Simulation summary

We ran DD-r²SCAN on the V(O)–W(Hf) center in monoclinic HfO2 (P21/c) (O site with Hf coordination number 3 and average bond distance 2.08 Å, supercell moment 3 μB for charge -1, 2 μB for charge -2) (remark: the spin is unsure) and found that its offset ΔQ of the potential energy curve minima for charge states -1 and -2 is 2.99 amu^½ Å and its ΔR_max between charge states -1 and -2 is 0.17 Å.
When a Cu(Ti) center in anatase TiO2 (I41/amd) (net magnetization 5 μB (q = +2), 4 μB (q = +1)) is calculated with DD-r²SCAN (remark: the same atoms are lower as another defect), the offset ΔQ of the potential energy curve minima for charge states +2 and +1 is 2.48 amu^½ Å and the ΔR_max between charge states +2 and +1 is 0.20 Å.